KIn$_{2}$CrF$_{10}$ [#51] by PBE+U => maximum local spin moment 2.920 μB